We ran r²SCAN on V3Nb3Sb2 (space group R32) and found that its volume-normalized absorption cross section of a small nanosphere in water (400–700 nm) is 11 μm²/μm³ and its volume-normalized absorption cross section of a small nanosphere in water (700–1350 nm) is 3.4 μm²/μm³.
When Bi2InPd7 (space group I4/mmm) is calculated with r²SCAN, the volume-normalized absorption cross section of a small nanosphere in water (400–700 nm) is 18 μm²/μm³ and the volume-normalized absorption cross section of a small nanosphere in water (700–1350 nm) is 3.8 μm²/μm³.